First-principles data

| formula | symmetry | case | method | remark | result |
|---|---|---|---|---|---|
| half-Heusler ZrPdGe | - | - | DFT (PBEsol) | - | electron band mass 0.68 m_0 |
| tetragonal LaCoP | I4_1md, No. 109 | on the lattice of LaRhP | hybrid DFT (HSE06) | without LO-TO splitting | highest phonon wavenumber at q = 0 (without LO–TO splitting) 318 cm-1 |
| trigonal Hf2TiSe6 | P-3m1, No. 164 | - | rVV10 | - | lowest zone-center optical phonon frequency (negative if imaginary) 18.69 cm-1 |
| rhombohedral BaPt2Cd | R-3m, No. 166 | - | DFT (r2SCAN) | - | heat of formation -0.65 eV/atom |
| rhombohedral In4NAs2Bi | R3m, No. 160 | on the lattice of In4NAs2Sb | DFT (PBEsol) | - | near-Fermi-level density of states (DOS, window half-width ≈ 0.2 eV) 0.169 states/eV per atom |
| MgV2S4 | C2/m | - | DFT (r2SCAN) | doubtful: a missing or small moment may come from starting with too little spin, or none | lowest zone-center optical phonon frequency (negative if imaginary) 129.7 cm-1 |
| tetragonal Ba2Zn2AsSbF2 | P4mm, No. 99 | -1.5% uniaxial strain along [100] | DFT (r2SCAN) | doubtful: the gap is so narrow that the bands may be crossed or inverted | calculated minimum direct band gap 0.119 eV |
| anti-Ruddlesden–Popper Ca4Bi2O | - | +4.5% shear strain between [100] and [001] | DFT (LDA) | - | strain energy Es 3.980 meV atom⁻¹; shear stress σs 1.137 GPa |